Computed values

Within rev-vdW-DF2, the reaction SiH3CH2CHCH2* → SiH2CH2CHCH2* + H* on Si-terminated PtSi(011) (axes b < a < c) (remark: the saddle has no imaginary mode on a rigid slab; the barrier may be too low, as DFT didn't follow the whole path) is found to have a breaking Si-H bond distance at the TS of 1.92 Å, a total net Bader charge of the adsorbed species in the TS geometry of -0.88 e and a ZPE difference between transition state and initial state of -0.03 eV. SiH₃Cl(a) → SiH₂Cl(a) + H(a) on the (110) face of CsCl-prototype RuSi terminated by both Ru and Si was studied in rev-vdW-DF2 (remark: it probably has a faster way to split), where its breaking Si-H bond distance at the TS equals 3.26 Å, its ν‡ (magnitude of the imaginary frequency, fixed slab) equals 480 cm-1, its total net Bader charge of the adsorbed species in the TS geometry equals -0.06 e and its ZPE difference between transition state and initial state equals -0.07 eV. the reaction cyclo[CH(SiH)CHCHCHCH]* → cyclo[CH(Si)CHCHCHCH]* + H* on Si-terminated hexagonal MoSi2(10-11) was studied in rev-vdW-DF2, where its breaking Si-H bond distance at the TS equals 1.88 Å, its ν‡ (magnitude of the imaginary frequency, fixed slab) equals 162 cm-1, its total net Bader charge of the adsorbed species in the TS geometry equals -1.44 e and its ZPE difference between transition state and initial state equals -0.06 eV. the reaction SiH4* → SiH3* + H* on Ni/Si-terminated NiSi(111) precovered with 1.9 acac per nm² (1.54 nm² cell, acac: acetylacetonate) was studied in rev-vdW-DF2, where its breaking Si-H bond distance at the TS equals 1.64 Å, its ν‡ (magnitude of the imaginary frequency, fixed slab) equals 274 cm-1, its total net Bader charge of the adsorbed species in the TS geometry equals -0.16 e and its ZPE difference between transition state and initial state equals -0.06 eV. Within rev-vdW-DF2, SiH₂OH* → SiHOH* + H* on W(110) is found to have a breaking Si-H bond distance at the TS of 2.19 Å, a ν‡ (magnitude of the imaginary frequency, fixed slab) of 382 cm-1 and a total net Bader charge of the adsorbed species in the TS geometry of -0.56 e. Within rev-vdW-DF2, the reaction SiH4* → SiH3* + H* on Mo(110) precovered with 5.3 Cl per nm² (1.12 nm² cell) (remark: the layer rearranges into a higher form than its reference, and a lower one may exist) is found to have a breaking Si-H bond distance at the TS of 2.04 Å, a ν‡ (magnitude of the imaginary frequency, fixed slab) of 456 cm-1, a total net Bader charge of the adsorbed species in the TS geometry of -0.64 e and a ZPE difference between transition state and initial state of -0.05 eV. Within rev-vdW-DF2, SiH₂Br* → SiHBr* + H* on Si-terminated TiSi(210) (b < c < a) is found to have a breaking Si-H bond distance at the TS of 2.02 Å, a ν‡ (magnitude of the imaginary frequency, fixed slab) of 709 cm-1, a total net Bader charge of the adsorbed species in the TS geometry of -0.66 e and a ZPE difference between transition state and initial state of -0.08 eV. Within rev-vdW-DF2, SiH₂F* → SiHF* + H* on Rh(211) is found to have a breaking Si-H bond distance at the TS of 2.18 Å, a ν‡ (magnitude of the imaginary frequency, fixed slab) of 225 cm-1, a total net Bader charge of the adsorbed species in the TS geometry of 0.49 e and a ZPE difference between transition state and initial state of -0.02 eV. SiH₄* → SiH₃* + H* on Ru(0001) already carrying 11.8 × 10¹⁴ Si adatoms/cm² (in-plane cell area 1.02 nm²) was studied in rev-vdW-DF2 (remark: the layer has a lower arrangement that the search missed), where its breaking Si-H bond distance at the TS equals 1.62 Å, its ν‡ (magnitude of the imaginary frequency, fixed slab) equals 215 cm-1, its total net Bader charge of the adsorbed species in the TS geometry equals -0.09 e and its ZPE difference between transition state and initial state equals -0.06 eV. Within rev-vdW-DF2, SiH(CH₃)₂* → Si(CH₃)₂* + H* on Cu(111) is found to have a breaking Si-H bond distance at the TS of 2.21 Å, a ν‡ (magnitude of the imaginary frequency, fixed slab) of 565 cm-1, a total net Bader charge of the adsorbed species in the TS geometry of 0.10 e and a ZPE difference between transition state and initial state of -0.10 eV. the reaction SiH2OC(CH3)(CHC(CH3)(O))* → SiHOC(CH3)(CHC(CH3)(O))* + H* on Sc/Si-terminated ScSi(010) (axes c < a < b) was studied in rev-vdW-DF2 (remark: the program warned about an electronic state; the barrier may be too low, as DFT didn't follow the whole path), where its breaking Si-H bond distance at the TS equals 2.37 Å, its ν‡ (magnitude of the imaginary frequency, fixed slab) equals 215 cm-1, its total net Bader charge of the adsorbed species in the TS geometry equals -2.27 e and its ZPE difference between transition state and initial state equals -0.08 eV. Within rev-vdW-DF2, the surface reaction SiH₂Cl₂* → SiHCl₂* + H* on the Si-terminated IrSi(011) surface (axes b < a < c) is found to have a breaking Si-H bond distance at the TS of 1.57 Å, a ν‡ (magnitude of the imaginary frequency, fixed slab) of 91 cm-1, a total net Bader charge of the adsorbed species in the TS geometry of -0.01 e and a ZPE difference between transition state and initial state of -0.02 eV. Within rev-vdW-DF2, SiH₃N(CH₃)₂(ads) → SiH₂N(CH₃)₂(ads) + H(ads) on Si-terminated RhSi(011) (MnP type, axes b < a < c) (remark: it probably has a faster way to split) is found to have a breaking Si-H bond distance at the TS of 2.11 Å, a ν‡ (magnitude of the imaginary frequency, fixed slab) of 347 cm-1, a total net Bader charge of the adsorbed species in the TS geometry of 0.03 e and a ZPE difference between transition state and initial state of -0.05 eV. Si₃H₈(a) → SiH₃SiHSiH₃(a) + H(a) on the Si-terminated (111) face of TiSi₂, Strukturbericht C54 was studied in rev-vdW-DF2 (remark: it probably has a faster way to split), where its breaking Si-H bond distance at the TS equals 2.39 Å, its ν‡ (magnitude of the imaginary frequency, fixed slab) equals 20 cm-1, its total net Bader charge of the adsorbed species in the TS geometry equals -0.67 e and its ZPE difference between transition state and initial state equals 0.01 eV. hydrogen transfer from adsorbed SiHN(C(CH₃)(NCH₃))(CH₃) to the Co(0001) surface leaving adsorbed SiN(C(CH₃)(NCH₃))(CH₃) was studied in rev-vdW-DF2, where its breaking Si-H bond distance at the TS equals 1.99 Å, its ν‡ (magnitude of the imaginary frequency, fixed slab) equals 533 cm-1, its total net Bader charge of the adsorbed species in the TS geometry equals -0.35 e and its ZPE difference between transition state and initial state equals -0.11 eV. the surface reaction cyclo[CH(SiH)CHCHCHCH](ads) → cyclo[CH(Si)CHCHCHCH](ads) + H(ads) on CoSi(100) with mixed Co/Si termination was studied in rev-vdW-DF2, where its breaking Si-H bond distance at the TS equals 2.23 Å, its ν‡ (magnitude of the imaginary frequency, fixed slab) equals 242 cm-1, its total net Bader charge of the adsorbed species in the TS geometry equals -0.02 e and its ZPE difference between transition state and initial state equals -0.06 eV.